With r2SCAN, we obtain for Pd$_3$PtAu$_2$ (P4/mmm) a 4d orbital population per Pd atom (occupied states) of 9.3, a palladium 4d band centre (filled states only, Fermi level at zero) of -2.35 eV, a 5d orbital population per Pt atom (occupied states) of 8.9, a platinum 5d band centre (filled states only, Fermi level at zero) of -3.05 eV, a 5d orbital population per Au atom (occupied states) of 9.7 and a gold 5d band centre (filled states only, Fermi level at zero) of -4.05 eV. Calculations on Sb3O4Cl (P2/c) with r2SCAN yield an E(VB) − E(VB−1) of 0.00 eV.